GaAl2Sb2As [P3m1, trigonal], neutral Ga_i, periodic cell with 24 atoms by MS2 (remark: doubtful) => total magnetic moment per cell 0.333 μ_B, highest spin moment of any atom 0.029 μ_B